C16H12O3 [P-1] by r2SCAN+rVV10 => minimum C–H interatomic distance 1.08 Å, minimum C–O interatomic distance 1.22 Å, distance between nearest carbon atoms 1.38 Å
Ca3Cu7Si4 [C2/m] by r²SCAN => 450 nm reflectance 50 %, 550 nm reflectance 53 %, 633 nm reflectance 52 %, 650 nm reflectance 52 %